Computed values

crystal  space group  theory  result  measured
rock-salt titanium carbide  -  DFT-r2SCAN  mass per unit volume 4.91 g cm⁻³; cohesion energy 7.12 eV per atom; density of states at the Fermi energy 0.13 per eV per atom  density 4.938 g/cm³ (cubic), cohesive energy 1370 kJ/mol (B1)
AuAlS2  Ibam  r2SCAN+D4  E_form -0.82 eV per atom  -
Pb4Pt  P4/nbm, no. 125  isotropic Eliashberg theory in r2SCAN  Tc (iso. Eliashberg, r2SCAN) 3.5 K  superconducting temperature 2.8 K (tetragonal, related to C16)
Tl2SnO3  Pnma  r2SCAN+rVV10  average volume per atom 20.8 A^3/atom  -
ThPa3Co4Sn4  I-42m  phonons alone in r2SCAN, at 300 K  r2SCAN electron mean free path at 300 K 1.7 nm  -
Sr3OI4  P-1, no. 2  r2SCAN+rVV10  average volume per atom 36.3 A^3/atom  -
Cd3MnBa2Sb4  P3m1, no. 156  r2SCAN+rVV10  net spin moment 0.00 μ_B/atom  -
LaLiF4  I41/a, no. 88  DD-r2SCANH with spin-orbit coupling  calculated bandgap 13.00 eV  -